Simulation summary

According to HSE06, CrAu3 [I4/mmm] has a density of states within about 0.4 eV of the Fermi level of 0.205 states/eV per atom and a largest spin moment on one atom of 4.101 μB. At the rev-vdW-DF2 level, Co3GeTe2 [P6_3/mmc] shows a density of states within about 0.4 eV of the Fermi level of 1.098 states/eV per atom, a spin polarisation near the Fermi level of -27.88 % and a largest spin moment on one atom of 0.435 μB.